Calculations on Al on Si's site next to B on Si's site in diamond cubic Si [Fd-3m] (charge -1, C3v symmetry, local vibrational mode: the only one, 2-fold degenerate) with RPBE at r2SCAN's lattice yield a harmonic frequency calculated in the 64-atom host supercell with one k-point of 640 cm-1.
With r2SCAN+rVV10, we obtain for the band of the Mo-C stretch of C bonded to Mo and O (the lower in wavenumber of 2 such; one mode per cell) at the reacting site after the step Mo(CO)6 → Mo(CO)5* + CO on α-cristobalite SiO2(101) slab bearing 4.9 single silanols (≡Si-OH) per square nanometer of surface (1.6 nm² cell) (remark: such values missed their lab check in r2SCAN+rVV10; the product may have lower forms) a ν̃_harm of 418 cm-1 and a harmonic freq. (deuterated, H → D) of 417 cm-1.